DFT results

β-Ga2O3 in C2/m, Rh_{Ga}, 4i site, CN = 6 (O), mean d = 2.00 Å by DD-RSH-CAM -> emission width at 300 K (electron capture at charge +1) 0.65 eV
amorphous Al2O3 with 7.2 OH per nm², reaction O-H* + Hf(NO3)4 → O-Hf(NO3)3* + HNO3, 1.11 nm² cell, gas at 10 Pa by transition-state theory on optB88-vdW//r2SCAN+rVV10 (remark: r2SCAN+rVV10 missed its lab check on sticking probabilities; includes a surface proton's move; one patch of a glass that a learned potential made; other bonds change too; the slab has a lower form) -> Arrhenius activation energy of the reaction from the adsorbed state (250 °C) 0.94 eV, log10 of the rate constant of the reaction from the adsorbed state in s⁻¹ (250 °C) 3.9